DFT results

| Crystal | System | Functional | Remark | Energy relative to the P31c structure [meV/atom] |
|---|---|---|---|---|
| cubic spinel Ge3N4 | - | PBE+D3 | doubtful: it includes the strain energy of another functional's geometry | 22.82 |
| beta-Si3N4 | relaxed from P63 | r2SCAN | doubtful: it includes the strain energy of another functional's geometry | -3.07 |
| spinel Sn3N4 | - | MACE-MPA-0 (machine-learned potential) | - | -119.8 |